Simulation summary

## monoclinic InGaZnO4 (#10), Rh_Ga, Ga and Zn ordered in rows, charge +1, spin 1/2, about Cs symmetry, nucleus: Ga with 4 O at 1.88 to 1.91 Å, 3.15 Å from the atom with the most spin
PBEsol on HSE06 geometries results
remark: the isotropic part lacks core polarization
Fermi contact term for ⁶⁹Ga: -13.5 MHz
⁶⁹Ga anisotropic hyperfine parameter b (A∥ = a + 2b): 0.30 MHz

## α-cristobalite SiO2(101) at a coverage of 4.9 NH2 nm⁻², band of the N-H stretch of NH bonded to Hf and Si (one mode per cell) at the reacting site after the step N-H* + HfCl4 → N-HfCl3* + HCl, cell area 1.6 nm²
PBEsol results
remark: not checked against measurements; one of several forms of this termination; the product may have lower forms; rough, from few k-points
infrared band strength per cell, summed over the two in-plane axes: 31 km/mol